Calculated properties

Compound & Symmetry & System & Theory & Remark & Surface energy [J m-2] \\
\hline
CrN2 & P63/mmc & (10-12) surface, no spin & r2SCAN & - & 2.67 \\
Nb$_9$Ge$_2$Sb(20$\bar{2}$1) & P$\bar{3}$c1 & - & r2SCAN & - & 2.14 \\
SOF2 & P21/c & (102) surface & r²SCAN+rVV10 & - & 0.13 \\
Na$_2$InAlSn$_4$(001) & C2 & - & r2SCAN & - & 0.67 \\
Mg$_2$SnGeSb$_4$(211) & I$\bar{4}$ & - & r2SCAN & - & 0.57 \\
La$_2$ThSc$_3$Bi$_4$Sb$_2$(10$\bar{1}$) & C2/m & - & r2SCAN & - & 0.53 \\
Li3La3Bi4 & I-43d & (110) surface & r2SCAN & - & 0.54 \\
TiAl$_5$(11$\bar{2}$) & P2/m & - & r2SCAN & - & 1.12 \\
LuCuCdZnTe$_4$(0001) & R3m & - & r²SCAN+rVV10 & may be polar & 0.51 \\
CsZr$_2$Ti$_3$NbO$_{13}$(100) & P$\bar{1}$ & - & r2SCAN & - & 0.10 \\
LaGeSbO6 & P312 & (2-1-12) surface & r2SCAN & - & 1.14 \\
Tc$_5$BeSi$_2$(101) & I4/mcm & - & r2SCAN & - & 2.44 \\